First-principles data

- δ′-NbN, at 12 GPa: DFT (r2SCAN) basal-plane ρλ 27.29 10⁻¹⁶ Ω m², ρλ figure of merit for c-axis transport 19.25 10⁻¹⁶ Ω m²
- C2 Mo1 Ti1 V1 (R3m, No. 160): DFT-PBEsol basal-plane ρλ 13.67 10⁻¹⁶ Ω m², ρλ figure of merit for c-axis transport 12.67 10⁻¹⁶ Ω m², ν_VRH 0.260, isotropic aggregate VP 8.084 km s⁻¹, transverse acoustic velocity vT in polycrystalline form 4.602 km s⁻¹, Debye temperature from elastic constants 687.1 K
- B1 Nb1 Ti1 (P3m1, No. 156): DFT-PBEsol basal-plane ρλ 10.19 10⁻¹⁶ Ω m², ρλ figure of merit for c-axis transport 24.51 10⁻¹⁶ Ω m², ν_VRH 0.302, isotropic aggregate VP 6.259 km s⁻¹, transverse acoustic velocity vT in polycrystalline form 3.334 km s⁻¹, Debye temperature from elastic constants 459.7 K
- C2 Nb1 V1 (P3m1, No. 156), on the lattice of NbSiC2: DFT-PBEsol basal-plane ρλ 11.39 10⁻¹⁶ Ω m², ρλ figure of merit for c-axis transport 4.860 10⁻¹⁶ Ω m²
- hcp Hf (P63/mmc): revPBE basal-plane ρλ 15.19 10⁻¹⁶ Ω m², ρλ figure of merit for c-axis transport 12.38 10⁻¹⁶ Ω m²
- Ba2 N1 (R3̄m, No. 166), at 0.5 GPa: DFT (r2SCAN) basal-plane ρλ 26.13 10⁻¹⁶ Ω m², ρλ figure of merit for c-axis transport 171.2 10⁻¹⁶ Ω m²
- Si1 Ta1 W1 (P3m1, No. 156), on the lattice of TaNbSi: DFT-PBEsol basal-plane ρλ 10.46 10⁻¹⁶ Ω m², ρλ figure of merit for c-axis transport 9.276 10⁻¹⁶ Ω m²
- Al2 Ni1 Rh1 (P4/mmm, No. 123): DFT-PBEsol basal-plane ρλ 6.811 10⁻¹⁶ Ω m², ρλ figure of merit for c-axis transport 16.69 10⁻¹⁶ Ω m²
- hcp Ag (P63/mmc): PBE+D3 basal-plane ρλ 8.081 10⁻¹⁶ Ω m², ρλ figure of merit for c-axis transport 8.807 10⁻¹⁶ Ω m²
- Al1 Cu2 Ru1 (P3̄m1, No. 164): DFT-PBEsol basal-plane ρλ 6.898 10⁻¹⁶ Ω m², ρλ figure of merit for c-axis transport 10.02 10⁻¹⁶ Ω m², ν_VRH 0.320, isotropic aggregate VP 5.800 km s⁻¹, transverse acoustic velocity vT in polycrystalline form 2.983 km s⁻¹, Debye temperature from elastic constants 425.8 K
- PtAg (P4/mmm), on the lattice of PtZn: DFT (LDA) basal-plane ρλ 6.636 10⁻¹⁶ Ω m², ρλ figure of merit for c-axis transport 7.678 10⁻¹⁶ Ω m²
- Ca2 N1 (R3̄m, No. 166): DFT-PBE basal-plane ρλ 22.13 10⁻¹⁶ Ω m², ρλ figure of merit for c-axis transport 268.5 10⁻¹⁶ Ω m²
- Ag1 Ti2 (I4/mmm, No. 139), +3% biaxial strain in the (001) plane, other dimensions held: DFT-PBEsol basal-plane ρλ 18.56 10⁻¹⁶ Ω m², ρλ figure of merit for c-axis transport 10.95 10⁻¹⁶ Ω m², average in-plane stress (tensile positive) 6.676 GPa
- kotulskite (PdTe) (P6₃/mmc, No. 194), -3.6% uniaxial strain along [0001]: DFT-PBEsol basal-plane ρλ 11.01 10⁻¹⁶ Ω m², ρλ figure of merit for c-axis transport 6.718 10⁻¹⁶ Ω m², strain energy per atom 11.20 meV atom⁻¹, uniaxial stress (tension positive) -4.827 GPa
- D022 TiAl₃: DFT-PBEsol basal-plane ρλ 13.98 10⁻¹⁶ Ω m², ρλ figure of merit for c-axis transport 14.89 10⁻¹⁶ Ω m²
- ordered InP₀.₅Sb₀.₅ (R3̄m, No. 166): PW91 basal-plane ρλ 10.75 10⁻¹⁶ Ω m², ρλ figure of merit for c-axis transport 12.49 10⁻¹⁶ Ω m²
- Cu3Au-type ScPt₃, +4.5% uniaxial strain along [001], other dimensions held: DFT-PBEsol basal-plane ρλ 10.25 10⁻¹⁶ Ω m², ρλ figure of merit for c-axis transport 10.95 10⁻¹⁶ Ω m², strain energy per atom 29.81 meV atom⁻¹, uniaxial stress (tension positive) 13.00 GPa
- Au, +2% biaxial strain in the (001) plane: DFT-PBE basal-plane ρλ 8.744 10⁻¹⁶ Ω m², ρλ figure of merit for c-axis transport 8.940 10⁻¹⁶ Ω m², average in-plane stress (tensile positive) 0.072 GPa
- face-centered cubic Ti, +0.8% biaxial strain in the (111) plane: DFT (LDA) basal-plane ρλ 5.155 10⁻¹⁶ Ω m², ρλ figure of merit for c-axis transport 5.427 10⁻¹⁶ Ω m²
- AlB2-type YB₂ (P6/mmm, No. 191): DFT (r2SCAN) basal-plane ρλ 11.12 10⁻¹⁶ Ω m², ρλ figure of merit for c-axis transport 15.21 10⁻¹⁶ Ω m²
- rock-salt TaC, +2.4% uniaxial strain along [001]: DFT (r2SCAN) basal-plane ρλ 7.015 10⁻¹⁶ Ω m², ρλ figure of merit for c-axis transport 7.314 10⁻¹⁶ Ω m², strain energy per atom 11.67 meV atom⁻¹, uniaxial stress (tension positive) 14.25 GPa
- Mg1 Pd3 (I4/mmm, No. 139): DFT-PBEsol basal-plane ρλ 15.19 10⁻¹⁶ Ω m², ρλ figure of merit for c-axis transport 22.01 10⁻¹⁶ Ω m²
- W, +2% biaxial strain in the (111) plane, other dimensions held: DFT-PBEsol basal-plane ρλ 8.680 10⁻¹⁶ Ω m², ρλ figure of merit for c-axis transport 8.483 10⁻¹⁶ Ω m², strain energy per atom 27.87 meV atom⁻¹, average in-plane stress (tensile positive) 13.51 GPa
- epsilon-ZrH2 (I4/mmm), at 4 GPa: DFT-PBEsol basal-plane ρλ 19.96 10⁻¹⁶ Ω m², ρλ figure of merit for c-axis transport 18.41 10⁻¹⁶ Ω m²